transition-state theory on rev-vdW-DF2//r2SCAN+rVV10 run on amorphous Al2O3 surface bearing 7.2 OH groups per nm², reaction O-[C3H9Si]* + MoO2Cl2 → O-MoO2Cl* + [C3H9Si]Cl at a full inhibitor layer of (diethylamino)trimethylsilane (bound by SiMe3(NEt2) + H* → SiC3H9* + C4H11N; 2.7 per nm²), less one molecule per cell,, 1.11 nm² cell, gas at 10 Pa (remark: not checked against measurements; one patch of a glass that a learned potential made; the slab has a lower form; with estimated vibrations) finished: decadic logarithm of the rate coefficient in s⁻¹ for reaction out of the adsorbed state at 400 °C = 2.0
transition-state theory on optB88-vdW//r2SCAN+rVV10 run on a-Si3N4 with an areal density of 4.3 per nm² for NH2 and 4.3 per nm² for NH, reaction [C2H3O2]* + MoF6 → F* + [C2H3O2]MoF5 at a full inhibitor layer of acetic acid (bound by AcOH + NH2* → C2H3O2* + NH3; 4.3 per nm²), less one molecule per cell,, 1.16 nm² cell, gas at 10 Pa (remark: not checked against measurements; a higher saddle may lie on the way; an unconfirmed saddle; its edge-sharing tetrahedra may be unusually reactive; one patch of a glass that a learned potential made; the slab has a lower form; with estimated vibrations) finished: decadic logarithm of the rate coefficient in s⁻¹ for reaction out of the adsorbed state at 400 °C = 3.0
transition-state theory on optB88-vdW//r2SCAN+rVV10 run on clean Mo(110), reaction Ru(EtCp)2 → Ru(EtCp)* + EtCp* (Ru(EtCp)2 = bis(ethylcyclopentadienyl)ruthenium) at a full inhibitor layer of butanal (bound by butanal → C4H7O* + ½ H2; 5.9 per nm²), 1.54 nm² cell, gas at 10 Pa (remark: not checked against measurements; a structure isn't fully relaxed; from a constrained structure, not a true saddle; its electronic state is in doubt; with estimated vibrations) finished: decadic logarithm of the rate coefficient in s⁻¹ for reaction out of the adsorbed state at 250 °C = -66.5
transition-state theory on rev-vdW-DF2//r2SCAN+rVV10 run on bare Ru(0001), reaction [C5H6O2]H* + Ru(EtCp)(NC4H4) → [C5H6O2]Ru(NC4H4)* + EtCpH (Ru(EtCp)(NC4H4) = (ethylcyclopentadienyl)(pyrrolyl)ruthenium) at a full inhibitor layer of acetylacetone (enol) (bound by Hacac → C5H7O2* + ½ H2; 2.5 per nm²), 1.57 nm² cell, gas at 10 Pa (remark: not checked against measurements; from a constrained structure, not a true saddle; with estimated vibrations) finished: decadic logarithm of the rate coefficient in s⁻¹ for reaction out of the adsorbed state at 250 °C = -23.2
transition-state theory on optB88-vdW//r2SCAN+rVV10 run on bare Cu(111), reaction HfCp(NMe2)3 → Hf(C5H5)(NMe2)2* + NMe2* (HfCp(NMe2)3 = (cyclopentadienyl)tris(dimethylamido)hafnium) at a full inhibitor layer of 3-hexyne (bound by hexyne → C6H9* + ½ H2; 2.7 per nm²), less one molecule per cell,, 1.48 nm² cell, gas at 10 Pa (remark: not checked against measurements; an unconfirmed saddle; the inhibitors move aside, over an unknown barrier; with estimated vibrations) finished: decadic logarithm of the rate coefficient in s⁻¹ for reaction out of the adsorbed state at 250 °C = -10.7
transition-state theory on rev-vdW-DF2//r2SCAN+rVV10 run on clean W(110), reaction [C2H5O]* + HfCl4 → Cl* + [C2H5O]HfCl3 at a full inhibitor layer of ethanol (bound by EtOH → C2H5O* + ½ H2; 6.7 per nm²), 1.48 nm² cell, gas at 10 Pa (remark: not checked against measurements; a higher saddle may lie on the way; a lower path may exist; an unconfirmed saddle; with estimated vibrations) finished: decadic logarithm of the rate coefficient in s⁻¹ for reaction out of the adsorbed state at 250 °C = -7.0
transition-state theory on optB88-vdW//r2SCAN+rVV10 run on amorphous SiO2 surface bearing 4.1 OH groups per nm², reaction [C2H3O2]* + CoCp2 → C5H5* + [C2H3O2]Co(C5H5) (CoCp2 = bis(cyclopentadienyl)cobalt) at a full inhibitor layer of acetic acid (bound by AcOH + OH* → C2H3O2* + H2O; 3.4 per nm²), 1.45 nm² cell, gas at 10 Pa (remark: not checked against measurements; a higher saddle may lie on the way; from a constrained structure, not a true saddle; one patch of a glass that a learned potential made; the slab has a lower form; with estimated vibrations) finished: decadic logarithm of the rate coefficient in s⁻¹ for reaction out of the adsorbed state at 250 °C = -2.8
transition-state theory on rev-vdW-DF2//r2SCAN+rVV10 run on amorphous HfO2 surface bearing 6.7 OH groups per nm², reaction [C2H5S]* + HfCl4 → Cl* + [C2H5S]HfCl3 at a full inhibitor layer of ethanethiol (bound by EtSH + OH* → C2H5S* + H2O; 3.3 per nm²), 1.19 nm² cell, gas at 10 Pa (remark: not checked against measurements; from a constrained structure, not a true saddle; one patch of a glass that a learned potential made; the constraint may raise the top; the products lie above the transition state; with estimated vibrations) finished: decadic logarithm of the rate coefficient in s⁻¹ for reaction out of the adsorbed state at 250 °C = 5.0
transition-state theory on optB88-vdW//r2SCAN+rVV10 run on Cu2O(100) model of the Cu native oxide, with 5.6 bridging OH sites per nm², reaction RuCpEt(CO)2 → C9H9O2Ru* + H* (by C-H scission; RuCpEt(CO)2 = dicarbonyl(cyclopentadienyl)(ethyl)ruthenium), 1.43 nm² cell, gas at 10 Pa (remark: r2SCAN+rVV10 missed its lab check on sticking probabilities; with estimated vibrations) finished: decadic logarithm of the rate coefficient in s⁻¹ for reaction out of the adsorbed state at 250 °C = 0.2
transition-state theory on rev-vdW-DF2//r2SCAN+rVV10 run on amorphous Ta2O5 surface bearing 4.7 OH groups per nm², reaction EtOH → OEt* + H* (by O-H scission; EtOH = ethanol), 1.27 nm² cell, gas at 10 Pa (remark: this method missed its lab check on sticking probabilities; a lower path may exist; one patch of a glass that a learned potential made; the slab has a lower form; with estimated vibrations) finished: decadic logarithm of the rate coefficient in s⁻¹ for reaction out of the adsorbed state at 250 °C = 7.2
transition-state theory on rev-vdW-DF2//r2SCAN+rVV10 run on amorphous TiO2 surface bearing 4.1 OH groups per nm², reaction O-H* + MoO2Cl2 → O-MoOCl2(OH)*, 1.46 nm² cell, gas at 10 Pa (remark: this method missed its lab check on sticking probabilities; a lower path may exist; one patch of a glass that a learned potential made; with estimated vibrations) finished: decadic logarithm of the rate coefficient in s⁻¹ for reaction out of the adsorbed state at 250 °C = 2.6